| formula | symmetry | method | remark | result |
|---|---|---|---|---|
| Cu6SbSn | P4/mmm | SevenNet-l3i5 (machine-learned potential) | without LO-TO splitting | top zone-centre optical mode 184 cm-1 |
| Mn₄NbTi | P-3m1, trigonal | DFT (PBE) | - | atomic volume 12.9 Å³ per atom |